aqueous species Co(C₇H₆N₂)(OH)(H₂O)₃⁺, trigonal bipyramidal, quartet, ligand bound by 1 ring N, protonated at ring N; ligand, in any protonation state: benzimidazole
functional: ωB97M-V/SMD//B3LYP-D4 with 12 explicit outer waters
total intrinsic atomic orbital charge on the outer waters: 0.16 e